First-principles data

Calculations on a Ga substitutional on Si (next to 1 C) in Si3CGe2 in No. 156 (1 in 12) with PET-OMAD-S (machine-learned potential) yield a substitution energy of 0.48 eV.
With PBE+rVV10L, we obtain for a Pd substitutional on Co in FeSi-type CoSi (1 in 16) (remark: doubtful: it includes the strain energy of another functional's geometry) a substitution energy of 0.82 eV.
With PET-OMat-S (machine-learned potential), we obtain for a C substitutional on B in AlB2-type HfB2 in No. 191 (1 in 16) a substitution energy of 1.83 eV.
With PBE+D3(BJ), we obtain for Sb substituting for S (next to 3 W) in TaWS4 in P-6m2 (1 in 16) a substitution energy of 2.57 eV.
With r²SCAN+rVV10, we obtain for Co substituting for Pd (next to 12 Pd) in PtPd2 in P-3m1 (1 in 16) (remark: doubtful: it includes the strain energy of another functional's geometry) a substitution energy of -0.28 eV.
With PBE+D3(BJ), we obtain for a Si substitutional on Ga in In3GaTeSe3 in No. 156 (1 in 4) (remark: doubtful) a substitution energy of 1.45 eV.
Calculations on a Zn substitutional on In (site 1 of 2) in In2Ga2AlAs5 in No. 8 (1 in 6) with PBE+D3(BJ) (remark: doubtful: it includes the strain energy of another functional's geometry) yield a substitution energy of 0.33 eV.
Calculations on Al substituting for Ge (site 3 of 4) in Ge2SiN4 in Pm (1 in 12) with PBEsol+D3 (remark: doubtful: it includes the strain energy of another functional's geometry) yield a substitution energy of -1.41 eV.
Calculations on an In substitutional on Pb in PbSn in No. 166 (1 in 16) with DFT-PBEsol yield a substitution energy of -0.13 eV.
With PET-MAD-S 1.6 (machine-learned potential), we obtain for a Ga substitutional on Sn in Mg6HgSn in No. 123 (1 in 4) a substitution energy of 0.26 eV.
With DFT-PBE, we obtain for Te substituting for Sb (next to 4 Al) in GaAl4Sb5 in Cm (1 in 15) (remark: doubtful: it includes the strain energy of another functional's geometry) a substitution energy of 0.45 eV.
With SevenNet-0 (machine-learned potential), we obtain for Zn substituting for Al (6-fold site) in Al2O3 in R3m (1 in 14) a substitution energy of 4.62 eV.
With DFT (LDA), we obtain for a substitutional B dopant in a sheet of C (1 in 54) (remark: doubtful: it includes the strain energy of another functional's geometry) a substitution energy of 0.83 eV.
With DFT-PBEsol, we obtain for a Sb substitutional on Si in Si2N2O in No. 36 (1 in 12) (remark: doubtful) a substitution energy of 6.21 eV.
With DFT-PBE, we obtain for a Sb substitutional on Ge in β-Ge3N4 in No. 176 (1 in 12) a substitution energy of 3.31 eV.
Calculations on a vanadium substitutional on W in WSeTe in No. 186 (under -1.5% of biaxial strain in the (0001) plane, 1 in 8) with r²SCAN+rVV10 (remark: doubtful: it includes the strain energy of another functional's geometry) yield a substitution energy of -0.44 eV.